The (010) face of Cd₃Hg₂S₂Te₃ (Cm, monoclinic) (thickness t = 6.6 Å) was studied in r²SCAN, where its electron affinity equals 4.01 eV.
HfGaAl₂ (I4/mmm, tetragonal) was studied in r2SCAN+D3(BJ)-ATM, where its density of states within about 0.4 eV of the Fermi level equals 0.279 states/eV per atom.
The (311) surface of L12 Pt3Sn (Pm-3m) (4.8 Å film) was studied in vdW-DF2, where its computed band gap equals 0.00 eV.
Sb substituting for Si (site 1 of 4) in SnSi4C5 (P3m1) (1 in 16) was studied in LDA (remark: doubtful: it includes the strain energy of another functional's geometry), where its substitution energy equals 3.95 eV.
Within r²SCAN, a neutral Pt interstitial in BaPtBiO₆ (P312, trigonal) (27-site supercell) is found to have a largest shift of a host atom of 0.316 Å.
Within SevenNet-0 (machine-learned potential), the (110) face of Tl₂Cu₂SnSe₄ (Fmm2, orthorhombic) (thickness t = 4.0 Å) (remark: doubtful) is found to have a surface energy of 0.13 J/m².
Within LDA, a Sb-for-Te substitution in Pd₂MnTe₄ (I4₁/amd, tetragonal) (1 of 16 replaced) (remark: doubtful: it includes the strain energy of another functional's geometry) is found to have a substitution energy of 0.24 eV.
Within GGA-PBEsol, a Zr-for-Ca substitution in CaPt₂In (P6₃/mmc, hexagonal) (1 of 8 replaced) is found to have a density of states within about 0.4 eV of the Fermi level of 0.435 states/eV per atom.
The (10-10) surface of Fe2Mo (P63/mmc) (8.0 Å film) was studied in r²SCAN (remark: doubtful), where its work function equals 4.28 eV.
Within SevenNet-l3i5 (machine-learned potential), a neutral Pb vacancy in PbSn₃Se₄ (Cmmm, orthorhombic) (32-atom cell, μi = μi(pure element)) is found to have a formation energy of 0.75 eV.
The (010) face of Au₂Al (Cmc2₁, orthorhombic) (thickness t = 17.7 Å) was studied in r²SCAN, where its density of states within about 0.2 eV of the Fermi level equals 0.289 states/eV per atom.
Within MS-PBEl, the (110) face of Pt₅Ag (P4/mmm, tetragonal) (thickness t = 5.9 Å) is found to have a density of states within about 0.2 eV of the Fermi level of 1.520 states/eV per atom.
The (11-20) surface of InGa2B2P5 (R3m) (7.3 Å film) was studied in r²SCAN, where its electron affinity equals 4.39 eV.
Within GGA-PBEsol, a (110) surface slab of Sr₄RhAg₂ (about 13 Å thick, orientation given in the ordered crystal's axes, with barium in place of the outermost strontium) is found to have a work function of 2.41 eV.
The (010) face of Ge₃SSeTe (Cm, monoclinic) (thickness t = 7.9 Å) was studied in r2SCAN+rVV10, where its electron affinity equals 4.07 eV.
Within HSE06+D3(BJ), W₂SeTe₃ (Pm, monoclinic) (remark: doubtful: it includes the strain energy of another functional's geometry) is found to have a formation energy of -0.20 eV per atom.